Computed values

| Formula | Space group | Case | Functional | Remark | Result |
|---|---|---|---|---|---|
| Cs$_2$NaMnH$_6$ | P-3m1 | neutral cesium interstitial, 60-site supercell | MGGAC | doubtful: the moment doesn't fit the electron count, so bands are partly filled on this k-mesh | total magnetic moment per cell 14.73 μ_B; maximum atom-resolved spin moment 3.829 μ_B |
| HfZrSnS$_6$ | R3 | sheet, 1L nanosheet | LDA | - | electron affinity (EA) 6.14 eV |
| V$_3$Mn$_2$Fe | P4/mmm | (101)-oriented surface, thickness t = 10.8 Å | r²SCAN | doubtful | nearest-neighbor distance averaged over all atoms 2.545 Å; geometric slab thickness excluding atomic radii 10.33 Å; separation of the closest pair of atoms 2.486 Å |
| YFeSi | P4/nmm | (100)-oriented surface, thickness t = 8.0 Å | GGA-PBEsol | - | nearest-neighbor distance averaged over all atoms 2.424 Å; geometric slab thickness excluding atomic radii 6.074 Å; separation of the closest pair of atoms 2.274 Å |